Computed values

Task: estimate the optB88-vdW//r2SCAN+rVV10 result for the reaction Mo(CO)5* + H2 → MoH(CO)5* + H* (with that H on an atom that held the fragment) on TiN(111), with a full layer of O in the places of the next N, and H on one O in three, carrying the product of Mo(CO)6 → Mo(CO)5* + CO (surface cell area 0.93 nm²) (remark: not checked against measurements; other bonds change too; the precursor's own reaction is doubtful).
Answer: reaction energy from the separated reactants to the adsorbed products 0.60 eV

Task: estimate the RPBE//rev-vdW-DF2 result for surface decomposition of Al(CH3)2Br* to Al(CH3)2* + Br* on the Al termination of Al3Ti(110) (remark: this method puts whole depositions too far uphill; an adsorbate has partly split).
Answer: reaction energy with each species adsorbed separately -0.16 eV

Q: What does rev-vdW-DF2 give for the reaction CH3C(C)C(CH2)(CH3)O* → CH3C(C)C(CH)(CH3)O* + H* on Ru(0001) (remark: not checked against measurements)?
A: The reaction energy with each species adsorbed separately is -0.08 eV.

Q: What does RPBE//r2SCAN+rVV10 give for the reaction CH2* → CH* + H* (decomposition of an adsorbed fragment; the group's H moves to a surface Si atom that is bonded to its site) bridging neighbouring atoms of two dimers in one row (Si and Si) on otherwise uncovered silicon (001) surface with 2×1 periodicity (2.36 nm² supercell) (remark: not checked against measurements)?
A: The E_rxn to the product, at the best site located is -0.08 eV.

Q: What does optB88-vdW//rev-vdW-DF2 give for the reaction Al(acac)(CH3)* → Al(CH3)* + acac* on Rh(211) (acac: acetylacetonate) (remark: this method puts whole depositions too far uphill)?
A: The reaction energy with each species adsorbed separately is 0.43 eV.

Task: estimate the rev-vdW-DF2//r2SCAN+rVV10 result for the etch step *MoOF2 + *F → MoOF3(g) (the Mo is an adatom, and takes F from the terrace) on Mo(110) with a terrace F coverage of 3.6 nm⁻² (1.12 nm² supercell) (remark: not checked against measurements).
Answer: reaction energy with the product kept adsorbed in its lowest-energy geometry found 0.15 eV

Q: What does rev-vdW-DF2//r2SCAN+rVV10 give for the reaction [C2H3O2]* + Mo(C6H6)2 → [C2H3O2]Mo(C6H6)* + C6H6 at a full inhibitor layer of acetic acid (bound by AcOH + OH* → C2H3O2* + H2O; 5.4 per nm²), less one molecule per cell, on amorphous Al2O3 with 7.2 OH/nm² (surface cell area 1.11 nm²) (remark: not checked against measurements; a structure isn't fully relaxed; one patch of a glass that a learned potential made; the reference layer relaxed to a lower form; the slab has a lower form)?
A: The reaction energy from the separated reactants to the separated products is 1.08 eV.

Task: estimate the r2SCAN+rVV10//rev-vdW-DF2 result for the reaction CH2OH* → CH2* + OH* on Ru/Si-terminated CsCl-type RuSi(110) (remark: not checked against measurements).
Answer: reaction energy with each species adsorbed separately -0.52 eV

Task: estimate the HSE06-D3(BJ)//r2SCAN+rVV10 result for the etch step (*Ge)2(*SiH)GeH + OH(g) → (*Ge)2(*SiH)Ge• + H2O(g) (OH• taking H) on Si0.5Ge0.5(100)-(2×1), with one H on each dimer atom (1.22 nm² cell) (remark: not checked against measurements; one random arrangement of the alloy).
Answer: reaction energy from separated reactants to separated products -2.11 eV, ΔE_rxn from isolated reactants to adsorbed products (before desorption) -2.35 eV and desorption energy E_des of the volatile product 0.24 eV

Task: estimate the rev-vdW-DF2 result for the elementary step SiCl2CH3* → SiClCH3* + Cl* at the Co/Si-terminated (100) surface of CoSi (remark: not checked against measurements).
Answer: reaction energy with each species adsorbed separately 0.03 eV

Q: What does HSE06-D3(BJ)//r2SCAN+rVV10 give for the reaction Ge-H* + SnCl4 → Ge-SnCl3* + HCl on H-terminated Ge(100)-(2×1), one H per surface dimer atom (surface cell area 1.28 nm²) (remark: not checked against measurements)?
A: The reaction energy from the separated reactants to the separated products is -0.85 eV.

Q: What does rev-vdW-DF2 give for the reaction Ir(MeCp)(chd)* + H* → Ir(chd)* + MeCpH* on Ir(111) (MeCpH: 1-methylcyclopentadiene, chd: 1,3-cyclohexadiene) (remark: this method puts whole depositions too far uphill)?
A: The reaction energy with each species adsorbed separately is -2.58 eV.

Q: What does r2SCAN+rVV10//rev-vdW-DF2 give for the reaction Al(CH2CHCH2)(C2H5)* → Al(C2H5)* + CH2CHCH2* on Al/Co-terminated CoAl(110) (remark: this method puts whole depositions too far uphill; the slab's lower magnetic state isn't used)?
A: The reaction energy with each species adsorbed separately is -0.22 eV.

Q: What does r2SCAN+rVV10//rev-vdW-DF2 give for the surface reaction CH2C(O)CHC(CH)O(ads) + O(ads) → CH2C(O)CHC(C)O(ads) + OH(ads) on Co(0001) (remark: not checked against measurements; its magnetic state may differ from rev-vdW-DF2's)?
A: The reaction energy with each species adsorbed separately is 0.37 eV.

Q: What does RPBE//rev-vdW-DF2 give for the reaction CCC* → C2* + C* on Si-terminated ZrSi2(021) (axes c < a < b) (remark: not checked against measurements)?
A: The reaction energy with each species adsorbed separately is 0.04 eV.

Task: estimate the rev-vdW-DF2 result for the reaction ring-C6* → chain-C6* on Si-terminated tetragonal MoSi2(112) (chain-C6: a chain of bare carbon atoms, ring-C6: a ring of bare carbon atoms) (remark: not checked against measurements; a pose that displaces a surface atom is lower).
Answer: reaction energy with each species adsorbed separately -2.14 eV

Q: What does rev-vdW-DF2 give for breakdown of CHC(O)O already adsorbed on copper (111) into CO2* and CH* (remark: not checked against measurements)?
A: The reaction energy with each species adsorbed separately is 0.04 eV.

Q: What does rev-vdW-DF2 give for SiH3Cl(a) → SiH2Cl(a) + H(a) on the W(110) facet (remark: not checked against measurements)?
A: The reaction energy with each species adsorbed separately is -0.38 eV.

Task: estimate the optB88-vdW//r2SCAN+rVV10 result for the reaction N-H* + Ru(EtCp)2 → N-Ru(EtCp)* + EtCpH (Ru(EtCp)2 = bis(ethylcyclopentadienyl)ruthenium) on AlN(0001) with a mixed 3:1 NH2:NH3 termination, one group on every top Al atom (surface cell area 1.00 nm²) (remark: not checked against measurements; the polar slab has an unscreened field).
Answer: reaction energy from the separated reactants to the separated products 0.81 eV

Task: estimate the optB88-vdW//r2SCAN+rVV10 result for the reaction Mo(CO)6 → Mo(CO)5* + CO at a full inhibitor layer of benzenethiol (bound by PhSH + NH2* → C6H5S* + NH3; 3.4 per nm²), less one molecule per cell, on amorphous Si3N4 film surface with NH2 and NH site densities of 4.3 and 4.3 nm⁻², respectively (surface cell area 1.16 nm²) (remark: not checked against measurements; its edge-sharing tetrahedra may be unusually reactive; one patch of a glass that a learned potential made; the slab has a lower form).
Answer: reaction energy from the separated reactants to the adsorbed products -0.07 eV and reaction energy from the separated reactants to the separated products 0.08 eV

Task: estimate the RPBE//rev-vdW-DF2 result for splitting of chemisorbed CH2OH into adsorbed CHOH and a hydrogen adatom on Al-terminated θ-CuAl2(001) (remark: not checked against measurements).
Answer: reaction energy with each species adsorbed separately 0.13 eV

Task: estimate the RPBE//r2SCAN+rVV10 result for the reaction SiHCl3(g) → SiHCl2* + Cl* (dissociative adsorption; SiHCl2 goes to the Si atom and Cl to the Sb atom) at the two atoms of one dimer (bare Si and bare Sb) on otherwise H-passivated Si(001)-2×1 surface (2.36 nm² supercell) (remark: not checked against measurements; other bonds change too; the surface rearranged as it relaxed).
Answer: E_rxn (product vs. separated reactants) 0.66 eV

Task: estimate the r2SCAN+rVV10 result for the etch step *PtF + *F → PtF2(g) (the Pt is an adatom, and takes F from the terrace) on Pt(111) with 0.9 F per nm² on its terrace (1.07 nm² cell) (remark: not checked against measurements; its electronic state is in doubt; the product is barely a minimum).
Answer: reaction energy to the adsorbed products, before desorption 0.27 eV

Task: estimate the r2SCAN+rVV10 result for the reaction O-H* + MoO2Cl2 → O-MoO2Cl* + HCl (first ligand exchange) on hydroxylated hexagonal La2O3(0001) with a surface OH concentration of 10.0 × 10¹⁴ cm⁻² (1.20 nm² supercell) (remark: not checked against measurements).
Answer: reaction energy from separated reactants to separated products -1.41 eV, energy of reaction from isolated reactants to isolated products, at the best site identified -1.69 eV, energy of reaction from isolated reactants to adsorbed products, before any product desorbs -1.71 eV and energy of desorption of the gaseous product 0.30 eV

Q: What does HSE06-D3(BJ)//r2SCAN+rVV10 give for the reaction O-[C4H12NSi]* + Ti(NMe2)4 → O-Ti(NMe2)3* + [C4H12NSi]NMe2* (Ti(NMe2)4 = tetrakis(dimethylamido)titanium) at a full inhibitor layer of bis(dimethylamino)dimethylsilane (bound by SiMe2(NMe2)2 + H* → SiC4H12N* + C2H7N; 2.0 per nm²), less one molecule per cell, on amorphous TiO2 with 4.1 OH/nm² (surface cell area 1.46 nm²) (remark: not checked against measurements; one patch of a glass that a learned potential made)?
A: The reaction energy from the separated reactants to the adsorbed products is -1.19 eV.

Task: estimate the rev-vdW-DF2 result for the step Hf(N(CH3)2)(NH3)* → Hf(NH3)* + N(CH3)2* on the Hf/N-terminated HfN(100) surface (remark: this method puts whole depositions too far uphill; the program warned about an electronic state).
Answer: reaction energy with each species adsorbed separately 1.00 eV

Q: What does RPBE//r2SCAN+rVV10 give for the etch step *ReF + *F → ReF2(g) (the Re is an adatom, and takes F from the terrace) on Re(0001) with 1.0 F per nm² on its terrace (1.05 nm² cell) (remark: not checked against measurements)?
A: The reaction energy to the adsorbed products, before desorption is -0.22 eV.

Q: What does r2SCAN+rVV10//rev-vdW-DF2 give for the reaction SiIOC(CH3)(CHC(CH3)(O))* → acac* + SiI* on Ni/Si-terminated NiSi(111) (acac: acetylacetonate) (remark: not checked against measurements)?
A: The reaction energy with each species adsorbed separately is -0.76 eV.

Task: estimate the RPBE//rev-vdW-DF2 result for the loss of one CH3CH(CH2)CH3 ligand from Al(CH3CH(CH2)CH3)3Cl* to form Al(CH3CH(CH2)CH3)2Cl* + CH3CH(CH2)CH3* on the aluminum/nickel-terminated NiAl(110) facet (remark: this method puts whole depositions too far uphill).
Answer: reaction energy with each species adsorbed separately -0.46 eV

Task: estimate the ωB97M-V//r2SCAN+rVV10 result for the reaction [C4H9S]* + Hf(NEtMe)4 → NEtMe* + [C4H9S]Hf(NEtMe)3 (Hf(NEtMe)4 = tetrakis(ethylmethylamido)hafnium) at a full inhibitor layer of butanethiol (bound by BuSH + OH* → C4H9S* + H2O; 3.3 per nm²), less one molecule per cell, on amorphous HfO2 with 6.7 OH/nm² (surface cell area 1.19 nm²) (remark: not checked against measurements; one patch of a glass that a learned potential made; the separated products may be too high).
Answer: reaction energy from the separated reactants to the separated products 1.47 eV

Q: What does RPBE//rev-vdW-DF2 give for the reaction Al(C2H5)3* + TaF5* → Al(C2H5)3F* + TaF4* on Al-terminated Al3Ta(110) (remark: this method puts whole depositions too far uphill)?
A: The reaction energy with each species adsorbed separately is -0.70 eV.

Task: estimate the RPBE//rev-vdW-DF2 result for the reaction Sc(CH3CH(CH2)CH3)Cp2* + H* → ScCp2* + CH3CH(CH3)CH3* on Al/Sc-terminated Al3Sc(111) (remark: this method puts whole depositions too far uphill; a pose with a barely broken bond is lower).
Answer: reaction energy with each species adsorbed separately -1.13 eV